crystal & space group & case & theory & remark & result \\
\hline
Fe3Ge & Pm-3m & (111) surface, 10.5 Å film & r2SCAN & - & net moment 1.94 μB/atom \\
Ti3CoPd2Ge3(010) slab & Amm2 & thickness t = 5.7 Å & PBE & - & surface energy 1.88 J/m2 \\
VNi2 & - & (001) surface slab, thickness ≈ 8 Å, Pt substituted for the outermost Ni & PBEsol & - & work function 5.24 eV \\
Mo4SSe7 & Cm & sheet, 1 layer & rev-vdW-DF2 & doubtful & ionization energy 5.52 eV \\
w-indium nitride & - & Se substituting for N, 1-in-18 replacement & PBE & - & lattice constant a 3.625 Å; lattice constant c 5.883 Å; mean distance from the doped site to its 4 nearest neighbours 2.605 Å; change in volume per atom 4.027 % \\
ordered Ti0.5Hf0.5Se2 & P-3m1 & Al substituting for Hf, 1-in-4 replacement & LDA & doubtful: it includes the strain energy of another functional's geometry & substitution energy 2.35 eV \\
CuSe2 (copper diselenide) & Pnnm & (010) face, thickness t = 6.1 Å & PBE & - & density of states within about 0.2 eV of the Fermi level 0.517 states/eV per atom \\
Ga3B2As4Sb(11-20) slab & R3m & thickness t = 3.9 Å & AM05 & doubtful: it includes the strain energy of another functional's geometry & surface energy 0.30 J/m2 \\